Relaxed structures from a DFT study of interstitial He at the 1/2⟨111⟩ 71° mixed dislocation in Ta (Im-3m)

They can include metastable forms and reference structures, such as a clean host or a free molecule. Learned potentials proposed many of the starting structures, and made any amorphous part.

The defect in the dipole's cell (HeTa414), relaxed in PBEsol with the first 222 atoms held:
415
Lattice="30.8487 0 -0.4737 1.2608 27.9065 0.4453 0 0 8.5265" pbc="T T T"
Ta 18.21 3.347 -0.18
Ta 30.353 10.195 -0.191
Ta 22.396 5.496 -0.124
Ta 30.56 5.538 -0.113
Ta 26.447 7.771 -0.126
Ta 18.468 7.927 -0.065
Ta 22.48 10.155 -0.084
Ta 14.782 10.532 0.032
Ta 18.66 12.712 -0.027
Ta 14.874 15.332 0.028
Ta 7.152 10.682 0.148
Ta 10.999 13.112 0.087
Ta 7.092 15.407 0.147
Ta 3.541 8.005 0.234
Ta 10.897 8.396 0.165
Ta 3.28 12.8 0.208
Ta 4.018 3.467 0.433
Ta 8.194 5.916 0.442
Ta 8.321 1.388 0.553
Ta 12.544 3.618 0.685
Ta 25.112 5.465 0.83
Ta 16.938 5.655 0.817
Ta 29.119 7.811 0.797
Ta 25.105 10.104 0.831
Ta 21.11 7.844 0.857
Ta 17.312 10.373 0.935
Ta 13.34 8.198 1.018
Ta 13.573 13.009 0.996
Ta 13.613 17.757 0.997
Ta 9.647 20.142 1.04
Ta 13.698 22.417 1.038
Ta 9.606 24.735 1.019
Ta 6.077 8.172 1.098
Ta 9.707 10.812 1.052
Ta 5.829 12.969 1.112
Ta 9.69 15.467 1.05
Ta 13.751 26.983 1.077
Ta 2.086 10.318 1.183
Ta 2.459 5.63 1.303
Ta 6.875 3.611 1.431
Ta 11.108 1.388 1.567
Ta 15.388 3.482 1.689
Ta 11.217 5.923 1.664
Ta 27.736 10.117 1.745
Ta 27.831 5.48 1.782
Ta 19.676 5.563 1.765
Ta 23.771 7.785 1.788
Ta 19.88 10.25 1.843
Ta 15.867 8.04 1.885
Ta 8.526 8.387 1.937
Ta 16.119 12.861 1.906
Ta 8.203 26.988 1.936
Ta 12.26 10.707 1.957
Ta 8.401 13.1 2.016
Ta 12.291 15.434 1.957
Ta 8.356 17.796 2.011
Ta 12.322 20.127 1.968
Ta 8.263 22.433 1.974
Ta 12.353 24.729 1.994
Ta 4.626 10.489 2.079
Ta 0.925 7.888 2.187
Ta 1.184 3.33 2.306
Ta 5.258 5.752 2.266
Ta 5.515 1.293 2.397
Ta 9.711 3.66 2.478
Ta 13.907 1.295 2.568
Ta 18.21 3.347 2.662
Ta 22.396 5.496 2.718
Ta 30.56 5.538 2.73
Ta 14.147 5.773 2.69
Ta 26.447 7.771 2.716
Ta 30.353 10.195 2.651
Ta 18.468 7.927 2.778
Ta 22.48 10.155 2.758
Ta 18.66 12.712 2.816
Ta 14.782 10.532 2.874
Ta 10.998 13.112 2.929
Ta 14.874 15.332 2.871
Ta 10.988 17.809 2.925
Ta 14.983 20.069 2.899
Ta 10.982 22.448 2.926
Ta 6.848 24.683 2.892
Ta 10.978 27.022 2.926
Ta 10.897 8.396 3.007
Ta 7.152 10.682 2.99
Ta 7.092 15.407 2.989
Ta 6.974 20.103 2.959
Ta 15.106 24.668 2.965
Ta 3.541 8.005 3.076
Ta 3.28 12.8 3.051
Ta 4.018 3.467 3.275
Ta 8.194 5.916 3.284
Ta 8.321 1.388 3.396
Ta 12.544 3.618 3.527
Ta 29.119 7.81 3.639
Ta 25.112 5.465 3.672
Ta 16.938 5.655 3.659
Ta 21.11 7.844 3.699
Ta 25.105 10.104 3.673
Ta 17.312 10.373 3.777
Ta 13.573 13.009 3.838
Ta 13.613 17.757 3.839
Ta 6.078 8.172 3.94
Ta 13.341 8.199 3.86
Ta 9.707 10.812 3.894
Ta 9.69 15.466 3.893
Ta 9.647 20.142 3.882
Ta 13.698 22.417 3.88
Ta 9.606 24.735 3.861
Ta 13.751 26.983 3.919
Ta 2.086 10.318 4.026
Ta 5.829 12.969 3.954
Ta 2.459 5.63 4.145
Ta 6.875 3.611 4.273
Ta 11.108 1.388 4.409
Ta 15.388 3.482 4.531
Ta 11.216 5.923 4.506
Ta 27.831 5.48 4.624
Ta 19.676 5.563 4.607
Ta 23.771 7.785 4.63
Ta 27.736 10.117 4.587
Ta 15.867 8.04 4.727
Ta 19.88 10.25 4.685
Ta 16.119 12.861 4.748
Ta 8.527 8.387 4.779
Ta 12.26 10.707 4.799
Ta 12.291 15.434 4.799
Ta 12.322 20.127 4.81
Ta 8.263 22.433 4.816
Ta 12.353 24.729 4.836
Ta 8.203 26.988 4.778
Ta 4.626 10.489 4.921
Ta 8.401 13.1 4.858
Ta 8.356 17.796 4.853
Ta 0.925 7.888 5.029
Ta 1.184 3.33 5.148
Ta 5.258 5.752 5.108
Ta 5.515 1.293 5.239
Ta 9.711 3.66 5.32
Ta 13.907 1.295 5.41
Ta 18.21 3.347 5.504
Ta 14.147 5.773 5.532
Ta 30.353 10.195 5.493
Ta 22.396 5.496 5.561
Ta 30.56 5.538 5.572
Ta 26.447 7.771 5.558
Ta 18.468 7.927 5.62
Ta 22.48 10.155 5.601
Ta 14.782 10.532 5.716
Ta 18.66 12.712 5.658
Ta 14.874 15.332 5.713
Ta 14.984 20.069 5.741
Ta 6.848 24.683 5.734
Ta 10.897 8.396 5.849
Ta 7.152 10.682 5.833
Ta 10.999 13.113 5.771
Ta 7.092 15.407 5.831
Ta 10.988 17.809 5.767
Ta 6.974 20.103 5.801
Ta 10.982 22.448 5.768
Ta 15.106 24.668 5.807
Ta 10.978 27.022 5.768
Ta 3.541 8.005 5.918
Ta 3.28 12.8 5.893
Ta 4.018 3.467 6.117
Ta 8.194 5.916 6.127
Ta 8.321 1.388 6.238
Ta 12.544 3.618 6.369
Ta 25.112 5.465 6.514
Ta 16.938 5.655 6.501
Ta 21.11 7.843 6.541
Ta 29.119 7.811 6.482
Ta 25.105 10.104 6.515
Ta 17.312 10.373 6.619
Ta 13.341 8.198 6.702
Ta 9.707 10.812 6.736
Ta 13.573 13.009 6.68
Ta 9.69 15.467 6.735
Ta 13.613 17.757 6.681
Ta 9.647 20.142 6.724
Ta 13.698 22.417 6.722
Ta 9.606 24.735 6.703
Ta 6.077 8.172 6.782
Ta 5.829 12.969 6.796
Ta 13.751 26.983 6.761
Ta 2.086 10.318 6.868
Ta 2.459 5.63 6.987
Ta 6.875 3.611 7.115
Ta 11.108 1.388 7.251
Ta 11.217 5.923 7.347
Ta 15.388 3.482 7.373
Ta 19.676 5.563 7.45
Ta 27.736 10.117 7.43
Ta 27.831 5.48 7.467
Ta 23.771 7.785 7.473
Ta 19.88 10.25 7.527
Ta 15.867 8.04 7.57
Ta 8.527 8.387 7.621
Ta 12.26 10.707 7.641
Ta 16.119 12.861 7.591
Ta 12.291 15.434 7.642
Ta 8.203 26.988 7.62
Ta 8.401 13.1 7.7
Ta 8.356 17.796 7.695
Ta 12.322 20.127 7.653
Ta 8.263 22.433 7.659
Ta 12.353 24.729 7.678
Ta 4.626 10.49 7.763
Ta 0.925 7.888 7.871
Ta 1.184 3.33 7.99
Ta 5.258 5.752 7.95
Ta 5.515 1.293 8.081
Ta 9.712 3.66 8.162
Ta 13.907 1.295 8.252
Ta 14.147 5.772 8.374
Ta 10.988 17.809 8.61
Ta 6.974 20.103 8.643
Ta 14.983 20.069 8.584
Ta 10.982 22.448 8.611
Ta 6.848 24.683 8.577
Ta 15.106 24.668 8.65
Ta 10.978 27.022 8.611
Ta 22.343 0.927 -0.162
Ta 30.262 14.948 -0.205
Ta 26.487 3.178 -0.104
Ta 26.402 12.444 -0.136
Ta 22.517 14.901 -0.079
Ta 30.692 1.026 -0.036
Ta 19.148 22.256 0.096
Ta 23.551 24.285 0.236
Ta 19.361 26.752 0.204
Ta 27.769 26.527 0.368
Ta 27.979 22.001 0.522
Ta 16.73 1.162 0.71
Ta 25.114 0.889 0.83
Ta 20.988 3.244 0.791
Ta 29.002 12.505 0.765
Ta 25.092 14.796 0.828
Ta 28.936 17.231 0.76
Ta 25.184 19.499 0.756
Ta 29.245 3.231 0.865
Ta 21.217 12.579 0.887
Ta 17.432 15.197 0.941
Ta 21.307 17.377 0.889
Ta 17.622 19.984 0.981
Ta 5.54 22.373 1.028
Ta 1.256 24.462 0.957
Ta 5.41 26.898 0.952
Ta 5.739 17.717 1.103
Ta 1.697 19.91 1.14
Ta 21.932 22.146 1.066
Ta 17.876 24.568 1.093
Ta 1.962 15.115 1.175
Ta 22.192 26.615 1.189
Ta 26.388 24.242 1.284
Ta 2.68 1.161 1.415
Ta 30.584 26.627 1.36
Ta 30.878 22.174 1.512
Ta 19.55 1.03 1.692
Ta 27.688 14.803 1.737
Ta 31.46 17.434 1.668
Ta 27.888 0.925 1.823
Ta 23.74 3.184 1.762
Ta 23.8 12.477 1.8
Ta 23.822 17.198 1.802
Ta 27.545 19.516 1.831
Ta 19.971 15.05 1.854
Ta 16.211 17.66 1.914
Ta 20.223 19.872 1.882
Ta 4.077 24.591 1.926
Ta 4.32 20.023 2.038
Ta 16.413 22.349 1.991
Ta 0.73 12.636 2.145
Ta 4.514 15.277 2.08
Ta 24.86 21.977 2.101
Ta 20.695 24.443 2.069
Ta 16.538 26.888 2.065
Ta 24.988 26.523 2.192
Ta 29.25 24.312 2.32
Ta 30.264 14.942 2.636
Ta 30.011 19.752 2.631
Ta 22.342 0.933 2.679
Ta 26.487 3.179 2.738
Ta 26.401 12.441 2.705
Ta 26.379 17.087 2.705
Ta 30.691 1.025 2.805
Ta 22.515 14.899 2.762
Ta 18.776 17.536 2.825
Ta 22.749 19.718 2.757
Ta 2.578 26.764 2.816
Ta 2.807 22.287 2.928
Ta 19.138 22.262 2.94
Ta 3.155 17.596 3.039
Ta 19.353 26.76 3.045
Ta 23.539 24.298 3.07
Ta 27.768 26.532 3.21
Ta 28.085 22.01 3.278
Ta 16.728 1.166 3.552
Ta 20.988 3.245 3.634
Ta 29.001 12.502 3.607
Ta 28.946 17.204 3.594
Ta 25.187 19.501 3.608
Ta 25.114 0.896 3.673
Ta 29.244 3.232 3.707
Ta 21.217 12.578 3.729
Ta 25.09 14.79 3.67
Ta 21.303 17.375 3.73
Ta 17.43 15.197 3.784
Ta 17.617 19.981 3.823
Ta 1.257 24.46 3.801
Ta 5.409 26.897 3.794
Ta 5.74 17.717 3.944
Ta 21.869 22.143 3.898
Ta 5.54 22.373 3.871
Ta 17.874 24.572 3.937
Ta 1.964 15.116 4.017
Ta 1.708 19.909 3.981
Ta 22.178 26.625 4.028
Ta 26.359 24.292 4.102
Ta 30.584 26.625 4.204
Ta 2.68 1.162 4.256
Ta 30.896 22.17 4.344
Ta 19.548 1.03 4.534
Ta 31.471 17.427 4.513
Ta 23.74 3.184 4.605
Ta 23.799 12.475 4.643
Ta 27.691 14.796 4.579
Ta 23.823 17.198 4.645
Ta 27.888 0.925 4.665
Ta 19.969 15.046 4.695
Ta 27.593 19.398 4.656
Ta 20.206 19.869 4.723
Ta 16.21 17.66 4.757
He 26.793 21.766 4.846
Ta 16.411 22.349 4.833
Ta 4.077 24.592 4.769
Ta 4.516 15.276 4.922
Ta 4.323 20.021 4.881
Ta 24.547 22.005 4.943
Ta 20.675 24.448 4.914
Ta 16.538 26.888 4.908
Ta 0.73 12.635 4.987
Ta 24.984 26.527 5.032
Ta 29.225 24.31 5.169
Ta 22.341 0.929 5.521
Ta 26.402 12.441 5.547
Ta 30.267 14.94 5.482
Ta 26.38 17.071 5.547
Ta 30.021 19.749 5.478
Ta 30.691 1.025 5.648
Ta 26.487 3.178 5.58
Ta 22.515 14.9 5.605
Ta 22.721 19.691 5.595
Ta 18.774 17.536 5.668
Ta 2.582 26.767 5.657
Ta 2.808 22.287 5.767
Ta 19.135 22.26 5.787
Ta 3.158 17.593 5.881
Ta 23.517 24.314 5.929
Ta 19.351 26.757 5.888
Ta 27.764 26.521 6.051
Ta 28.162 22.022 6.321
Ta 16.728 1.164 6.396
Ta 29.002 12.502 6.45
Ta 28.942 17.222 6.446
Ta 25.175 19.515 6.428
Ta 25.113 0.889 6.514
Ta 20.988 3.244 6.476
Ta 29.244 3.231 6.549
Ta 25.09 14.792 6.515
Ta 21.217 12.578 6.571
Ta 17.43 15.197 6.626
Ta 21.304 17.372 6.576
Ta 1.257 24.47 6.641
Ta 5.41 26.898 6.637
Ta 17.616 19.982 6.667
Ta 5.541 22.374 6.712
Ta 5.74 17.717 6.787
Ta 1.707 19.905 6.823
Ta 21.917 22.135 6.754
Ta 17.871 24.57 6.779
Ta 1.965 15.115 6.86
Ta 22.177 26.62 6.875
Ta 26.386 24.249 6.965
Ta 30.586 26.632 7.044
Ta 2.68 1.161 7.099
Ta 30.908 22.175 7.202
Ta 19.55 1.03 7.377
Ta 23.74 3.183 7.447
Ta 27.691 14.803 7.424
Ta 31.466 17.427 7.355
Ta 27.888 0.926 7.506
Ta 23.8 12.475 7.485
Ta 19.971 15.048 7.537
Ta 23.827 17.201 7.492
Ta 27.54 19.519 7.495
Ta 16.21 17.66 7.6
Ta 20.213 19.866 7.567
Ta 4.075 24.592 7.61
Ta 4.322 20.023 7.724
Ta 16.415 22.349 7.676
Ta 0.729 12.638 7.83
Ta 4.515 15.277 7.765
Ta 24.903 21.983 7.8
Ta 20.691 24.431 7.757
Ta 16.538 26.887 7.75
Ta 24.982 26.523 7.877
Ta 29.244 24.315 8.014
Ta 29.996 19.759 8.311
Ta 26.386 17.092 8.386
Ta 22.743 19.713 8.439
Ta 18.777 17.538 8.511
Ta 2.581 26.768 8.5
Ta 2.809 22.287 8.613
Ta 3.155 17.596 8.725

The defect in the dipole's cell (HeTa414), relaxed in PBEsol with the first 222 atoms held:
415
Lattice="30.8487 0 -0.4737 1.2608 27.9065 0.4453 0 0 8.5265" pbc="T T T"
Ta 18.21 3.347 -0.18
Ta 30.353 10.195 -0.191
Ta 22.396 5.496 -0.124
Ta 30.56 5.538 -0.113
Ta 26.447 7.771 -0.126
Ta 18.468 7.927 -0.065
Ta 22.48 10.155 -0.084
Ta 14.782 10.532 0.032
Ta 18.66 12.712 -0.027
Ta 14.874 15.332 0.028
Ta 7.152 10.682 0.148
Ta 10.999 13.112 0.087
Ta 7.092 15.407 0.147
Ta 3.541 8.005 0.234
Ta 10.897 8.396 0.165
Ta 3.28 12.8 0.208
Ta 4.018 3.467 0.433
Ta 8.194 5.916 0.442
Ta 8.321 1.388 0.553
Ta 12.544 3.618 0.685
Ta 16.938 5.655 0.817
Ta 29.119 7.811 0.797
Ta 25.105 10.104 0.831
Ta 21.11 7.844 0.857
Ta 17.312 10.373 0.935
Ta 17.432 15.199 0.94
Ta 13.34 8.198 1.018
Ta 13.573 13.009 0.996
Ta 13.613 17.757 0.997
Ta 9.647 20.142 1.04
Ta 13.698 22.417 1.038
Ta 9.606 24.735 1.019
Ta 6.077 8.172 1.098
Ta 9.707 10.812 1.052
Ta 5.829 12.969 1.112
Ta 9.69 15.467 1.05
Ta 13.751 26.983 1.077
Ta 2.086 10.318 1.183
Ta 2.459 5.63 1.303
Ta 6.875 3.611 1.431
Ta 11.108 1.388 1.567
Ta 15.388 3.482 1.689
Ta 11.217 5.923 1.664
Ta 27.736 10.117 1.745
Ta 27.831 5.48 1.782
Ta 19.676 5.563 1.765
Ta 23.771 7.785 1.788
Ta 19.88 10.25 1.843
Ta 15.867 8.04 1.885
Ta 8.526 8.387 1.937
Ta 16.119 12.861 1.906
Ta 8.203 26.988 1.936
Ta 12.26 10.707 1.957
Ta 8.401 13.1 2.016
Ta 12.291 15.434 1.957
Ta 8.356 17.796 2.011
Ta 12.322 20.127 1.968
Ta 8.263 22.433 1.974
Ta 12.353 24.729 1.994
Ta 4.626 10.489 2.079
Ta 0.925 7.888 2.187
Ta 1.184 3.33 2.306
Ta 5.258 5.752 2.266
Ta 5.515 1.293 2.397
Ta 9.711 3.66 2.478
Ta 13.907 1.295 2.568
Ta 18.21 3.347 2.662
Ta 22.396 5.496 2.718
Ta 30.56 5.538 2.73
Ta 14.147 5.773 2.69
Ta 26.447 7.771 2.716
Ta 30.353 10.195 2.651
Ta 18.468 7.927 2.778
Ta 22.48 10.155 2.758
Ta 18.66 12.712 2.816
Ta 14.782 10.532 2.874
Ta 10.998 13.112 2.929
Ta 14.874 15.332 2.871
Ta 10.988 17.809 2.925
Ta 14.983 20.069 2.899
Ta 10.982 22.448 2.926
Ta 6.848 24.683 2.892
Ta 10.978 27.022 2.926
Ta 10.897 8.396 3.007
Ta 7.152 10.682 2.99
Ta 7.092 15.407 2.989
Ta 6.974 20.103 2.959
Ta 15.106 24.668 2.965
Ta 3.541 8.005 3.076
Ta 3.28 12.8 3.051
Ta 4.018 3.467 3.275
Ta 8.194 5.916 3.284
Ta 8.321 1.388 3.396
Ta 12.544 3.618 3.527
Ta 29.119 7.81 3.639
Ta 16.938 5.655 3.659
Ta 21.11 7.844 3.699
Ta 25.105 10.104 3.673
Ta 17.312 10.373 3.777
Ta 13.573 13.009 3.838
Ta 17.432 15.2 3.783
Ta 13.613 17.757 3.839
Ta 6.078 8.172 3.94
Ta 13.341 8.199 3.86
Ta 9.707 10.812 3.894
Ta 9.69 15.466 3.893
Ta 9.647 20.142 3.882
Ta 13.698 22.417 3.88
Ta 9.606 24.735 3.861
Ta 13.751 26.983 3.919
Ta 2.086 10.318 4.026
Ta 5.829 12.969 3.954
Ta 2.459 5.63 4.145
Ta 6.875 3.611 4.273
Ta 11.108 1.388 4.409
Ta 15.388 3.482 4.531
Ta 11.216 5.923 4.506
Ta 27.831 5.48 4.624
Ta 19.676 5.563 4.607
Ta 23.771 7.785 4.63
Ta 27.736 10.117 4.587
Ta 15.867 8.04 4.727
Ta 19.88 10.25 4.685
Ta 16.119 12.861 4.748
Ta 8.527 8.387 4.779
Ta 12.26 10.707 4.799
Ta 12.291 15.434 4.799
Ta 12.322 20.127 4.81
Ta 8.263 22.433 4.816
Ta 12.353 24.729 4.836
Ta 8.203 26.988 4.778
Ta 4.626 10.489 4.921
Ta 8.401 13.1 4.858
Ta 8.356 17.796 4.853
Ta 0.925 7.888 5.029
Ta 1.184 3.33 5.148
Ta 5.258 5.752 5.108
Ta 5.515 1.293 5.239
Ta 9.711 3.66 5.32
Ta 13.907 1.295 5.41
Ta 18.21 3.347 5.504
Ta 14.147 5.773 5.532
Ta 30.353 10.195 5.493
Ta 22.396 5.496 5.561
Ta 30.56 5.538 5.572
Ta 26.447 7.771 5.558
Ta 18.468 7.927 5.62
Ta 22.48 10.155 5.601
Ta 14.782 10.532 5.716
Ta 18.66 12.712 5.658
Ta 14.874 15.332 5.713
Ta 14.984 20.069 5.741
Ta 6.848 24.683 5.734
Ta 10.897 8.396 5.849
Ta 7.152 10.682 5.833
Ta 10.999 13.113 5.771
Ta 7.092 15.407 5.831
Ta 10.988 17.809 5.767
Ta 6.974 20.103 5.801
Ta 10.982 22.448 5.768
Ta 15.106 24.668 5.807
Ta 10.978 27.022 5.768
Ta 3.541 8.005 5.918
Ta 3.28 12.8 5.893
Ta 4.018 3.467 6.117
Ta 8.194 5.916 6.127
Ta 8.321 1.388 6.238
Ta 12.544 3.618 6.369
Ta 16.938 5.655 6.501
Ta 21.11 7.843 6.541
Ta 29.119 7.811 6.482
Ta 25.105 10.104 6.515
Ta 17.312 10.373 6.619
Ta 17.432 15.199 6.625
Ta 13.341 8.198 6.702
Ta 9.707 10.812 6.736
Ta 13.573 13.009 6.68
Ta 9.69 15.467 6.735
Ta 13.613 17.757 6.681
Ta 9.647 20.142 6.724
Ta 13.698 22.417 6.722
Ta 9.606 24.735 6.703
Ta 6.077 8.172 6.782
Ta 5.829 12.969 6.796
Ta 13.751 26.983 6.761
Ta 2.086 10.318 6.868
Ta 2.459 5.63 6.987
Ta 6.875 3.611 7.115
Ta 11.108 1.388 7.251
Ta 11.217 5.923 7.347
Ta 15.388 3.482 7.373
Ta 19.676 5.563 7.45
Ta 27.736 10.117 7.43
Ta 27.831 5.48 7.467
Ta 23.771 7.785 7.473
Ta 19.88 10.25 7.527
Ta 15.867 8.04 7.57
Ta 8.527 8.387 7.621
Ta 12.26 10.707 7.641
Ta 16.119 12.861 7.591
Ta 12.291 15.434 7.642
Ta 8.203 26.988 7.62
Ta 8.401 13.1 7.7
Ta 8.356 17.796 7.695
Ta 12.322 20.127 7.653
Ta 8.263 22.433 7.659
Ta 12.353 24.729 7.678
Ta 4.626 10.49 7.763
Ta 0.925 7.888 7.871
Ta 1.184 3.33 7.99
Ta 5.258 5.752 7.95
Ta 5.515 1.293 8.081
Ta 9.712 3.66 8.162
Ta 13.907 1.295 8.252
Ta 14.147 5.772 8.374
Ta 10.988 17.809 8.61
Ta 6.974 20.103 8.643
Ta 14.983 20.069 8.584
Ta 10.982 22.448 8.611
Ta 6.848 24.683 8.577
Ta 15.106 24.668 8.65
Ta 10.978 27.022 8.611
Ta 22.343 0.927 -0.162
Ta 30.264 14.939 -0.202
Ta 26.486 3.177 -0.103
Ta 26.402 12.444 -0.137
Ta 22.519 14.902 -0.079
Ta 30.689 1.024 -0.034
Ta 19.121 22.261 0.101
Ta 23.512 24.31 0.249
Ta 19.349 26.76 0.204
Ta 27.763 26.514 0.368
Ta 28.124 21.977 0.595
Ta 16.729 1.166 0.712
Ta 25.205 19.53 0.715
Ta 25.115 0.882 0.833
Ta 20.988 3.244 0.791
Ta 25.111 5.464 0.831
Ta 29.001 12.504 0.766
Ta 25.093 14.796 0.828
Ta 28.945 17.224 0.758
Ta 29.243 3.229 0.866
Ta 21.218 12.579 0.885
Ta 21.313 17.375 0.893
Ta 17.614 19.98 0.985
Ta 5.542 22.374 1.028
Ta 1.258 24.47 0.956
Ta 5.41 26.899 0.952
Ta 5.742 17.716 1.103
Ta 1.713 19.905 1.139
Ta 21.89 22.139 1.062
Ta 17.863 24.575 1.094
Ta 1.964 15.113 1.174
Ta 22.18 26.616 1.192
Ta 26.386 24.238 1.3
Ta 2.679 1.161 1.416
Ta 30.581 26.626 1.362
Ta 30.903 22.173 1.507
Ta 19.553 1.031 1.692
Ta 27.691 14.807 1.738
Ta 31.466 17.421 1.668
Ta 27.888 0.922 1.824
Ta 23.741 3.18 1.763
Ta 23.801 12.477 1.8
Ta 23.835 17.207 1.805
Ta 27.559 19.51 1.823
Ta 19.974 15.048 1.853
Ta 16.211 17.658 1.916
Ta 20.216 19.867 1.887
Ta 4.076 24.592 1.926
Ta 4.325 20.021 2.038
Ta 16.412 22.348 1.991
Ta 0.729 12.636 2.146
Ta 4.515 15.276 2.08
Ta 24.867 21.985 2.083
Ta 20.675 24.441 2.071
Ta 16.535 26.89 2.065
Ta 24.986 26.515 2.194
Ta 29.24 24.301 2.332
Ta 30.263 14.943 2.638
Ta 30.014 19.751 2.626
Ta 22.346 0.926 2.682
Ta 26.487 3.176 2.739
Ta 26.402 12.445 2.705
Ta 26.388 17.089 2.702
Ta 30.69 1.025 2.808
Ta 22.521 14.903 2.763
Ta 18.781 17.539 2.827
Ta 22.753 19.723 2.765
Ta 2.578 26.766 2.816
Ta 2.81 22.287 2.927
Ta 19.136 22.259 2.936
Ta 3.158 17.593 3.039
Ta 19.356 26.757 3.047
Ta 23.538 24.283 3.075
Ta 27.771 26.514 3.213
Ta 27.961 21.987 3.34
Ta 16.73 1.165 3.553
Ta 20.989 3.243 3.633
Ta 29.001 12.504 3.608
Ta 28.94 17.228 3.6
Ta 25.202 19.498 3.578
Ta 25.116 0.881 3.675
Ta 29.244 3.229 3.708
Ta 25.112 5.464 3.672
Ta 21.218 12.58 3.728
Ta 25.093 14.796 3.669
Ta 21.313 17.379 3.731
Ta 17.621 19.982 3.825
Ta 1.259 24.46 3.796
Ta 5.41 26.899 3.794
Ta 5.741 17.715 3.944
Ta 21.893 22.151 3.896
Ta 5.541 22.374 3.869
Ta 17.869 24.573 3.935
Ta 1.963 15.112 4.017
Ta 1.71 19.905 3.98
Ta 22.191 26.619 4.033
Ta 26.385 24.222 4.129
Ta 30.582 26.619 4.204
Ta 2.679 1.161 4.257
Ta 30.892 22.165 4.344
Ta 19.553 1.031 4.534
Ta 31.464 17.423 4.508
Ta 23.741 3.182 4.605
Ta 23.801 12.477 4.642
Ta 27.69 14.806 4.58
Ta 23.827 17.203 4.644
Ta 27.889 0.922 4.666
Ta 19.974 15.051 4.696
Ta 27.557 19.521 4.682
Ta 20.221 19.869 4.727
Ta 16.211 17.659 4.757
Ta 16.408 22.348 4.832
Ta 4.08 24.593 4.767
Ta 4.515 15.276 4.922
Ta 4.326 20.021 4.878
Ta 24.727 21.967 4.862
Ta 20.68 24.455 4.91
Ta 16.535 26.891 4.907
Ta 0.729 12.635 4.988
Ta 24.998 26.511 5.04
Ta 29.256 24.31 5.162
Ta 22.346 0.929 5.521
Ta 26.401 12.444 5.548
Ta 30.263 14.941 5.481
Ta 26.382 17.093 5.548
Ta 30.036 19.733 5.465
Ta 30.69 1.024 5.649
Ta 26.487 3.178 5.581
Ta 22.519 14.9 5.604
Ta 22.747 19.724 5.609
Ta 18.778 17.535 5.669
Ta 2.579 26.765 5.659
Ta 2.816 22.287 5.767
Ta 19.123 22.264 5.78
Ta 3.16 17.592 5.88
Ta 23.533 24.29 5.913
Ta 19.349 26.765 5.888
Ta 28.216 21.973 6.136
Ta 27.771 26.533 6.055
Ta 16.728 1.167 6.395
Ta 29 12.504 6.449
Ta 28.944 17.222 6.439
Ta 25.194 19.51 6.427
Ta 25.116 0.898 6.517
Ta 20.989 3.245 6.476
Ta 29.244 3.231 6.55
Ta 25.112 5.464 6.515
Ta 25.092 14.795 6.513
Ta 21.218 12.579 6.57
Ta 21.309 17.376 6.571
Ta 1.266 24.464 6.64
Ta 5.41 26.898 6.637
Ta 17.614 19.978 6.667
Ta 21.828 22.141 6.732
Ta 5.543 22.374 6.712
Ta 5.742 17.715 6.786
Ta 1.721 19.905 6.823
Ta 17.866 24.577 6.779
Ta 1.965 15.111 6.858
Ta 22.179 26.622 6.871
Ta 26.362 24.316 6.952
Ta 30.585 26.621 7.049
Ta 2.68 1.163 7.099
Ta 30.925 22.164 7.186
He 26.494 22.277 7.26
Ta 19.551 1.031 7.376
Ta 23.74 3.183 7.448
Ta 27.691 14.806 7.421
Ta 31.469 17.42 7.353
Ta 27.887 0.922 7.511
Ta 23.8 12.477 7.485
Ta 19.972 15.046 7.537
Ta 23.831 17.204 7.488
Ta 27.585 19.496 7.507
Ta 16.21 17.659 7.6
Ta 20.202 19.867 7.569
Ta 4.078 24.594 7.609
Ta 4.328 20.019 7.722
Ta 16.407 22.348 7.674
Ta 16.534 26.89 7.749
Ta 0.729 12.634 7.83
Ta 4.516 15.275 7.764
Ta 24.458 21.956 7.767
Ta 20.663 24.454 7.756
Ta 24.984 26.531 7.873
Ta 29.231 24.3 8.02
Ta 30.031 19.744 8.315
Ta 26.387 17.094 8.386
Ta 18.777 17.536 8.512
Ta 22.72 19.688 8.452
Ta 2.582 26.769 8.501
Ta 2.814 22.289 8.609
Ta 3.16 17.591 8.723
